HSE06 hybrid DFT predicts that a neutral C interstitial defect in InPdTi<sub>2</sub> (space group #123) (vs. pure elements, 32 atoms/cell) (remark: doubtful: it includes the strain energy of another functional's geometry) has a formation energy of -1.3 eV.
HSE06 hybrid DFT predicts that a neutral vacant Ta site in Co<sub>2</sub>RuTa (space group #139) (vs. pure elements, 32 atoms/cell) (remark: doubtful: it includes the strain energy of another functional's geometry) has a formation energy of 5.6 eV.
DFT-LDA gives a neutral Co-on-Cu antisite in CuCoAs (space group P4/nmm) (24-atom cell, from the pure elements) (remark: doubtful: it includes the strain energy of another functional's geometry) a formation energy of -0.1 eV.
SOGGA11 gives neutral antisite As on the Ga sublattice (site 6 of 8) in ordered GaP<sub>0.25</sub>As<sub>0.375</sub>Sb<sub>0.375</sub> (space group #6) (vs. pure elements, 32 atoms/cell) (remark: doubtful: it includes the strain energy of another functional's geometry) a formation energy of 1.7 eV.